First-principles data

According to r2SCAN+rVV10, a neutral tellurium vacancy in MnTe₂S₆ (C2/m, No. 12) (27-site supercell) has a theoretical electronic gap between occupied and empty levels of 0.000 eV.

According to r2SCAN, Pd substituting for Cd in CdSiP2 (I-42d) (1 in 10) has a theoretical electronic gap between occupied and empty levels of 0.496 eV.

According to HSE06, Ti substituting for Sc in ScAgSe2 (P-3m1) (1 in 9) has a theoretical electronic gap between occupied and empty levels of 1.236 eV, a total magnetization of the cell of 1 μB and a highest spin magnetic moment among all atomic sites of 0.888 μB.

According to HSE06, Na substituting for Mg in MgPd3O6 (Cmmm) (1 in 4) has a theoretical electronic gap between occupied and empty levels of 0.000 eV.

At the r2SCAN level, a neutral bromine vacancy in HgLi₂Br₄ (P4̄2m, No. 111) (28-site supercell) shows a theoretical electronic gap between occupied and empty levels of 0.581 eV.

According to HSE06, MoCu₂O₅ (C2/m, No. 12) has a theoretical electronic gap between occupied and empty levels of 2.824 eV and a highest spin magnetic moment among all atomic sites of 0.747 μB.

According to LDA, nickel incorporated on the aluminum sublattice in Al₆Ge₅ (R3̄c, No. 167) (1/24 substitution) has a theoretical electronic gap between occupied and empty levels of 0.000 eV.

At the r2SCAN+rVV10 level, a neutral germanium vacancy (5-fold site) in Fe₂Ge₃ (P4̄c2, No. 116) (40-site supercell) (remark: doubtful: the cells may be in different spin or electronic states, so their differences needn't come from the stated change) shows a theoretical electronic gap between occupied and empty levels of 0.070 eV.

According to MN15-L, antimony incorporated on the tellurium sublattice in ordered AgAlSe₁.₅Te₀.₅ (C2, No. 5) (1/4 substitution) has a theoretical electronic gap between occupied and empty levels of 0.833 eV.

According to r2SCANh, Cl substituting for C in Al4CO4 (Cmc21) (1 in 4) has a theoretical electronic gap between occupied and empty levels of 1.607 eV, a total magnetization of the cell of 1 μB and a highest spin magnetic moment among all atomic sites of 0.116 μB.

At the DD-RSH-CAM level, cadmium incorporated on the gallium sublattice in GaZn₂NO₂ (Cmc2₁, No. 36) (1/6 substitution) shows a theoretical electronic gap between occupied and empty levels of 1.796 eV, a total magnetization of the cell of 1 μB and a highest spin magnetic moment among all atomic sites of 0.438 μB.

At the DD-r2SCANH level, bismuth incorporated on the silicon sublattice in zircon (ZrSiO₄) (1/8 substitution) shows a theoretical electronic gap between occupied and empty levels of 2.686 eV, a total magnetization of the cell of 1 μB and a highest spin magnetic moment among all atomic sites of 0.184 μB.

At the WC level, a neutral hafnium vacancy (10-fold site) in a sheet of Hf₃Se₂ (20-site supercell) shows a theoretical electronic gap between occupied and empty levels of 0.000 eV.

At the rev-vdW-DF2 level, indium incorporated on the cadmium sublattice (site 1 of 8) in ordered CdS₀.₇₅Se₀.₂₅ (R3m, No. 160) (1/24 substitution) shows a theoretical electronic gap between occupied and empty levels of 0.000 eV.

According to HSE06, a neutral selenium vacancy in SnPb₃S₂Se₂ (Cmmm, No. 65) (32-site supercell) has a theoretical electronic gap between occupied and empty levels of 0.049 eV.

According to r2SCAN-L, indium incorporated on the gallium sublattice (next to 2 As and 2 Bi) in Ga₄As₃Bi (C2, No. 5) (1/24 substitution) has a theoretical electronic gap between occupied and empty levels of 0.000 eV.

At the AM05 level, phosphorus incorporated on the carbon sublattice (site 2 of 8) in Ti₃Si₅C₈ (P3m1, No. 156) (12.5% P substitution) shows a theoretical electronic gap between occupied and empty levels of 0.000 eV.

At the r2SCAN level, indium incorporated on the copper sublattice in stannite HgCu₂GeS₄ (I4̄2m, No. 121) (1/10 substitution) shows a theoretical electronic gap between occupied and empty levels of 0.000 eV.

At the r2SCAN level, In₇PAsSb₅ (P1, No. 1) shows a theoretical electronic gap between occupied and empty levels of 0.000 eV.

At the PBEsol level, CuBaSb (P6₃/mmc, No. 194) shows a theoretical electronic gap between occupied and empty levels of 0.000 eV.

At the r2SCAN level, a neutral barium-on-strontium antisite (next to 2 Ba and 10 Sr) in Sr₇Ba₂ (P3̄1m, No. 162) (27-site supercell) shows a theoretical electronic gap between occupied and empty levels of 0.000 eV.

At the LC-ωPBE level, a neutral fluorine self-interstitial in NiCuSrF₆ (C2, No. 5) (27-site supercell) shows a theoretical electronic gap between occupied and empty levels of 6.313 eV, a total magnetization of the cell of 10 μB and a highest spin magnetic moment among all atomic sites of 1.784 μB.

According to HSE06, silicon incorporated on the aluminum sublattice (site 2 of 2) in ordered Ga₀.₅Al₀.₅As₀.₇₅Sb₀.₂₅ (P3m1, No. 156) (1/8 substitution) has a theoretical electronic gap between occupied and empty levels of 0.000 eV.

According to PBEsol, silicon incorporated on the bismuth sublattice in Al₂Bi₂SrO₇ (R32, No. 155) (1/8 substitution) has a theoretical electronic gap between occupied and empty levels of 1.179 eV.

At the HSE06 level, fluorine incorporated on the oxygen sublattice (site 2 of 2) in RuCa₃O₆ (R3̄, No. 148) (1/24 substitution) shows a theoretical electronic gap between occupied and empty levels of 1.134 eV, a total magnetization of the cell of 9 μB and a highest spin magnetic moment among all atomic sites of 1.699 μB.

At the r2SCAN level, a neutral aluminum-on-gallium antisite (site 4 of 4) in ordered Ga₀.₅Al₀.₅As₀.₂₅Sb₀.₇₅ (Cm, No. 8) (48-site supercell) shows a theoretical electronic gap between occupied and empty levels of 0.017 eV.

According to LDA, arsenic incorporated on the tellurium sublattice (site 3 of 8) in ordered Cd₀.₈₇₅Zn₀.₁₂₅Te (P3m1, No. 156) (1/24 substitution) has a theoretical electronic gap between occupied and empty levels of 0.000 eV.

At the LDA level, a neutral tantalum-on-lithium antisite in AlCoTaLi (F4̄3m, No. 216) (32-site supercell) shows a theoretical electronic gap between occupied and empty levels of 0.000 eV.

According to CAM-B3LYP, arsenic incorporated on the oxygen sublattice (site 1 of 4) in Al₄SrO₇ (C2/c, No. 15) (1/28 substitution) has a theoretical electronic gap between occupied and empty levels of 4.837 eV, a total magnetization of the cell of 1 μB and a highest spin magnetic moment among all atomic sites of 0.368 μB.

At the HSE12 level, Ge substituting for Si in WMn2Si (P4/mmm) (1 in 8) shows a theoretical electronic gap between occupied and empty levels of 0.000 eV and a highest spin magnetic moment among all atomic sites of 0.000 μB.

According to HSE12s, Au substituting for Pb (site 3 of 3) in Pb3Hf2SnO9 (P3m1) (1 in 9) has a theoretical electronic gap between occupied and empty levels of 2.372 eV, a total magnetization of the cell of 1 μB and a highest spin magnetic moment among all atomic sites of 0.442 μB.

At the PBEsol level, a neutral indium vacancy (site 6 of 6) in ordered InAs₀.₅Sb₀.₅ (Pm, No. 6) (24-site supercell) shows a theoretical electronic gap between occupied and empty levels of 0.000 eV.